Computed values

triclinic SrNi₂Co₂O₈ [P1̄] (nonmagnetic calculation) was studied in r2SCAN+U, where its V/N equals 12.1 Å3/atom.
Within r2SCAN, tetragonal RuOsAl₂Si [I4mm] is found to have a shear modulus of 147 GPa and a Young's modulus of elasticity of 362 GPa.
orthorhombic MgBe₂Te₃ [Cmc2₁] was studied in r2SCAN+rVV10, where its formation energy per atom equals -0.62 eV per atom.
hexagonal Ru₃Be (101̄0) [P6₃/mmc] was studied in r2SCAN, where its WF equals 4.88 eV.
Within r2SCAN, hexagonal CaZn₃Al₂ [P6₃/mmc] is found to have a formation energy per atom of -0.18 eV per atom.
Within r2SCAN, hexagonal YFe₄B [P6/mmm] is found to have a highest magnetic moment on any atom of 2.80 μB, a Js of 1.24 T, an abs(P(EF)) of 6 % and an energy by which FM order is favored over the best competing order of 24 meV per magnetic atom.
Within HSE06, Yb3Ga2As2S2 [R-3m] is found to have a calculated minimum direct band gap of 1.27 eV.
The (01-12) surface of Nb5WOs2 [P3121] was studied in r2SCAN, where its surface formation energy equals 3.10 J/m^2.
orthorhombic HgTi₂O₅ [Cmcm] was studied in r2SCAN, where its ρ equals 6.14 g/cc, its decomposition energy (negative if stable) equals 101 meV/atom and its atomization energy per atom equals 5.50 eV per atom.
rhombohedral Zn₁₆Sn₁₅O₄₅(SeO₃) [R3] was studied in r2SCANh, where its calculated band gap equals 2.27 eV.
monoclinic Cd₅Al₄S₁₁ [C2] was studied in r2SCAN+rVV10, where its ρ equals 3.69 g/cc, its decomposition energy (negative if stable) equals 21 meV/atom and its atomization energy per atom equals 3.80 eV per atom.
Within r2SCAN+rVV10, tetragonal CaY₆ZrON₇ [P4/mmm] is found to have a magnetic moment per atom of 0.00 μB per atom.
monoclinic HfNbO₃N [P2₁] was studied in r2SCAN, where its V/N equals 11.2 Å3/atom.
triclinic ScHf₇N₁₀ [P1] was studied in r2SCAN, where its formation energy per atom equals -1.93 eV per atom.
tetragonal Ca₃MgTe₄ [I4/mmm] was studied in r2SCAN, where its V/N equals 31.1 Å3/atom.
The (21-30) surface of Dy2O2S [P63/mmc] was studied in r2SCAN, where its surface formation energy equals 1.24 J/m^2.